Simulation summary

## Gd4NCl5 (C2/m)
DFT-r2SCAN results
average Bader volume per Gd atom: 18.2 Å3
average Bader volume per N atom: 15.3 Å3
average Bader volume per Cl atom: 29.0 Å3

## Al2Au8Ag3 (P2/m)
DFT-r2SCAN results
average Bader volume per Ag atom: 17.3 Å3
average Bader volume per Au atom: 22.1 Å3
average Bader volume per Al atom: 5.7 Å3

## MoTi8Sb2 (Immm)
DFT-r2SCAN results
average Bader volume per Ti atom: 13.7 Å3
average Bader volume per Mo atom: 26.9 Å3
average Bader volume per Sb atom: 30.3 Å3

## Co9Ti2Sc (R-3m)
DFT-r2SCAN results
average Bader volume per Sc atom: 10.6 Å3
average Bader volume per Ti atom: 10.5 Å3
average Bader volume per Co atom: 13.3 Å3

## SnAuCa2 (Fm-3m)
DFT-r2SCAN results
average Bader volume per Ca atom: 14.4 Å3
average Bader volume per Au atom: 34.9 Å3
average Bader volume per Sn atom: 39.7 Å3

## InZn2Zr3 (P4/mmm)
DFT-r2SCAN results
average Bader volume per Zr atom: 17.3 Å3
average Bader volume per Zn atom: 19.9 Å3
average Bader volume per In atom: 25.1 Å3

## SnPt2CaSi (P4/nmm)
DFT-r2SCAN results
average Bader volume per Ca atom: 13.5 Å3
average Bader volume per Pt atom: 25.9 Å3
average Bader volume per Sn atom: 20.6 Å3
average Bader volume per Si atom: 11.8 Å3

## NaEuP2S6 (P-1)
DFT-r2SCAN results
average Bader volume per Na atom: 10.6 Å3
average Bader volume per Eu atom: 18.2 Å3
average Bader volume per P atom: 10.6 Å3
average Bader volume per S atom: 31.1 Å3

## HgCu2SiTe3S (Cm)
r2SCAN+rVV10 results
average Bader volume per Cu atom: 16.0 Å3
average Bader volume per Hg atom: 27.4 Å3
average Bader volume per Si atom: 14.1 Å3
average Bader volume per Te atom: 34.1 Å3
average Bader volume per S atom: 26.0 Å3

## V4W3Ru (Pmmm)
DFT-r2SCAN results
average Bader volume per V atom: 9.9 Å3
average Bader volume per W atom: 18.4 Å3
average Bader volume per Ru atom: 18.4 Å3

## Bi2CeRb3S6 (C2/m)
r2SCAN+rVV10 results
average Bader volume per Rb atom: 27.8 Å3
average Bader volume per Ce atom: 20.7 Å3
average Bader volume per Bi atom: 22.4 Å3
average Bader volume per S atom: 32.7 Å3

## Na3MnCr3Se8 (R-3m)
DFT-r2SCAN results
average Bader volume per Na atom: 9.6 Å3
average Bader volume per Mn atom: 10.6 Å3
average Bader volume per Cr atom: 10.7 Å3
average Bader volume per Se atom: 31.8 Å3

## C8H6Br2O (P212121)
r2SCAN+rVV10 results
average Bader volume per C atom: 10.2 Å3
average Bader volume per H atom: 5.8 Å3
average Bader volume per O atom: 17.0 Å3
average Bader volume per Br atom: 35.6 Å3

## n = 3 Ruddlesden–Popper Ti3Sr4O10
DFT-r2SCAN results
average Bader volume per Sr atom: 15.9 Å3
average Bader volume per Ti atom: 6.7 Å3
average Bader volume per O atom: 13.1 Å3

## Y2PtB10 (Pbam)
DFT-r2SCAN results
average Bader volume per Y atom: 14.2 Å3
average Bader volume per Pt atom: 19.2 Å3
average Bader volume per B atom: 8.7 Å3

## In7SnBi2 (P-1)
r2SCAN+rVV10 results
average Bader volume per In atom: 26.2 Å3
average Bader volume per Sn atom: 28.4 Å3
average Bader volume per Bi atom: 32.5 Å3